Simulation summary

- SiO2 on (001) silicon (model 2), Si dangling bond (backed by three Si, a centre of the Pb family) near the interface, 1.1 Å into the Si from interface 1, total charge 0, reaction: Si• + H2 → Si-H + H: r2SCAN+rVV10 (remark: one path at one site in one model; the released atom ends up bonded, not free; the same calculation in HSE06 missed its lab check) energy of the initial state relative to the neutral dangling bond alone and H2 in the gas 0.05 eV, energy of the transition state relative to the neutral dangling bond alone and H2 in the gas 0.88 eV, reaction energy from separated reactants to separated products 1.28 eV
- a C dangling bond (backed by three Si, a C adatom over a second-layer C) near the interface of SiO2 on the polar faces of 4H-SiC, 0.5 Å into the amorphous SiO2 from interface 1, the Si face, (0001), of 4H-SiC against SiO2, total charge 0, reaction: C• + H2 → C-H + H: RPBE (remark: one path at one site in one model; the released atom ends up bonded, not free; the same calculation in HSE06 missed its lab check) energy of the initial state relative to the neutral dangling bond alone and H2 in the gas 0.31 eV, energy of the transition state relative to the neutral dangling bond alone and H2 in the gas 0.84 eV, energy of the final state relative to the neutral dangling bond alone and H2 in the gas -1.53 eV, reaction energy from separated reactants to separated products 0.13 eV